Simulation summary

We ran DFT-PBE on MnFe2Ni (Pmmm) (remark: doubtful) and found that its density of electronic states g(E) within roughly 0.2 eV on either side of the Fermi level is 0.926 states/eV per atom, its mean Fermi speed is 2.942 10⁵ m/s, its near-E_F spin polarization is -14.73 % and its largest atomic spin magnetic moment is 2.181 μ_B.